DFT results

At the rev-vdW-DF2 with HSE06 band edges level, interstitial O in wurtzite CdSe (space group P63mc) (with the pure elements as reservoirs) (remark: a lower state may be missing; not checked against measurements) shows a formation energy with Fermi level in mid gap of 0.07 eV and a most stable charge with Fermi level in mid gap of 0.00 e.
According to r²SCAN+rVV10, the reaction Hthd → C11H19O2* + H* (by C-H scission; Hthd = 2,2,6,6-tetramethyl-3,5-heptanedione (enol)) on bare Cu(111) (1.48 nm² cell) has a Bader charge of the reacting Cu atom at the transition state of 0.18 e, a Bader charge of the reacting C atom at the transition state of -0.18 e and a Bader charge of the reacting H atom at the transition state of -0.14 e.
At the r2SCAN meta-GGA level, an O atom (bonded to 1 Ga and 2 Zn; 3.09 Å from the defect) at interstitial H (charge -1; as H on metal; nearest metals Zn at 1.7 Å, Zn at 1.9 Å, Ga at 2.4 Å, Ga at 3.2 Å and Zn at 3.3 Å) in amorphous Ga-Zn oxide (Ga:Zn = 1:1) (remark: such values missed their lab check; a learned potential made the glass; usually not the lowest form at this charge) shows a quadrupole coupling C_Q of ¹⁷O of -3.24 MHz and a field-gradient asymmetry η of 0.88.
According to r²SCAN on PBEsol geometries, Pd randomly substituted for Al in PdAl (space group P2_13, No. 198) (Al-site fraction 12%, overall site fraction 6.2/100) has a rough share of the projected density of states at the Fermi level (on Al) of 12 % and a rough share of the projected density of states at the Fermi level (on Pd) of 88 %.
According to TASK on r²SCAN geometries, the coherent (111) twin boundary in AlP (space group F-43m, No. 216) (rotational twin, periodic images 35 Å apart) (remark: not checked against measurements; a shift away from the gap comes only from the repetition) has a theoretical band gap narrowing of -0.047 eV, a valence band edge relative to the perfect crystal's of 0.010 eV and a conduction band edge relative to the perfect crystal's of 0.057 eV.
At the DFT-LDA level, (Al, Ta) co-doped rutile TiO2 with 1 Al and 1 Ta on Ti sites in 8 formula units (most stable structure found, P1 symmetry, monodomain (101) film epitaxially constrained to IrO2, axes referred to ideal rutile, evaluated at fixed strain and 0 K) (remark: the same calculation in r2SCAN+rVV10 missed its lab check; for one orientation of the dopants; undoped rutile TiO2 comes out much too soft) shows a lowest principal static permittivity of 72.2, a middle principal static permittivity of 86.8 and a highest principal static permittivity of 149.
According to DFT-LDA, Ce-alloyed polar Pca2₁ Hf0.5Zr0.5O2 with Ce on 6.25% of cation sites ((001) film, biaxial strain ε = -2%, one quasi-random cation arrangement in a Hf15Zr15Ce2O64 cell) (remark: not checked against measurements) has a mean static permittivity (at fixed strain) of 22.8, a static permittivity normal to the film (at fixed strain) of 24.5, a mean optical permittivity of 5.50, a static permittivity along the long axis a (at fixed strain) of 19.8, a static permittivity along b (at fixed strain) of 24.1 and a static permittivity along the polar axis c (at fixed strain) of 24.5.
According to r2SCAN meta-GGA, a stack of amorphous Ta2O5 between TiN(001) electrodes with 5.2 more O per nm² (interface 1) (remark: one small model of the interface) has an areal density of N-Ta bonds from electrode to oxide of 0.9 per nm², a mean length of N-Ta bonds from electrode to oxide of 2.81 Å, an areal density of Ti-O bonds from electrode to oxide of 11.2 per nm² and a mean length of Ti-O bonds from electrode to oxide of 1.88 Å.
According to HSE06 on r²SCAN geometries, an In atom (neighbours O at 2.07, 2.11, 2.12, 2.16 and 2.19 Å; nearest metal Zn at 2.97 Å; 4.34 Å from the defect) at an O vacancy (charge +1; the missing O was bonded to 1 In, 1 Ga and 2 Zn; nearest metals Ga at 1.6 Å, In at 2.1 Å, Zn at 2.5 Å, Zn at 2.5 Å and Zn at 3.7 Å) in InGaZnO4 quenched into the amorphous state at 3 K ps⁻¹ (remark: a learned potential made the glass; this form is never the stable one in HSE06) has a net s spin on the atom (in its PAW sphere) of 0.003 electrons, a net p spin on the atom (in its PAW sphere) of 0.002 electrons and a net d spin on the atom (in its PAW sphere) of 0.001 electrons.
At the r2SCAN meta-GGA level, an interstitial C atom close to the interface between SiO2 and 4H-SiC(11-20) (interface 1, 4.7 Å inside the a-SiO2, the +2 charge state binding to 2 O and 1 Si, the -2 state to 1 O and 2 Si) (remark: one site in one model; a metastable level in HSE06; includes a wider rearrangement of the stack; the defect moves or rebonds away from this site; not converged with the cell's size; the same calculation in HSE06 missed its lab check) shows a transition level above valence band of 4H-SiC (+2/+1) of 1.72 eV and a transition level above valence band of 4H-SiC (+1/0) of 0.32 eV.
At the harmonic transition-state theory on rev-vdW-DF2 level, *MoBr3 → *MoBr2 + *Br on t-MoSi2(112) (tetragonal phase, Si-terminated) (remark: this method missed its lab check on barriers) shows a log10 of the forward rate constant in s⁻¹ (200 °C) of 11.5, a log10 of the forward rate constant in s⁻¹ (300 °C) of 11.6, a log10 of the forward rate constant in s⁻¹ (400 °C) of 11.7 and a log10 of the backward rate constant in s⁻¹ (300 °C, per site at unit coverages) of 8.2.
At the r²SCAN + Boltzmann transport with a constant mean free path level, CaPdIn4 (space group Cmcm, No. 63) (r2SCAN-relaxed structure, a < c < b) (remark: not checked against measurements) shows a transverse orbital magnetoresistance Δρ/ρ (averaged over three axes, with field times mean free path at 100 T nm) of 3.3 %, a transverse orbital magnetoresistance Δρ/ρ (averaged over three axes, with field times mean free path at 1000 T nm) of 69 %, a longitudinal orbital magnetoresistance Δρ/ρ (averaged over three axes, with field times mean free path at 100 T nm) of 1.3 % and a longitudinal orbital magnetoresistance Δρ/ρ (averaged over three axes, with field times mean free path at 1000 T nm) of 19 %.
According to r2SCAN meta-GGA, N on O's site in amorphous Ga-Zn oxide (Ga:Zn = 1:5) (charge -1, as a nitride ion, with N bonded to Ga at 1.84 Å, Ga at 1.92 Å, Zn at 1.93 Å, Zn at 2.05 Å) (remark: a learned potential made the glass) has a highest harmonic wavenumber of the defect's atoms, with the host held of 748 cm-1 and a Bader charge of that N of -1.60 e.
At the optB88-vdW//rev-vdW-DF2 level, the decomposition of chemisorbed or physisorbed NH2NH to surface-bound NHNH and H on Hf/N-terminated HfN(100) (remark: the same calculation in rev-vdW-DF2 missed its lab check; the program warned about an electronic state) shows an activation barrier from the adsorbed reactant of 0.99 eV.
According to HSE06 hybrid DFT, a Si DB with three O nearest neighbours near the Si(001)/SiO2 interface (model #3) (3.6 Å into the a-SiO2 from interface 2) (remark: one site in one model; this method missed its lab check) has a transition level above valence band of Si (+1/0) of 0.08 eV.
At the CCSD(T)//ωB97X-D3(BJ) level, H⁻ formation from gaseous HOCH2CH2OH by electron-induced ion-pair dissociation, leaving HOCHCH2OH⁺ (parent molecule: ethylene glycol) (remark: not checked against measurements) shows a thermochemical threshold energy at 0 K of 9.94 eV.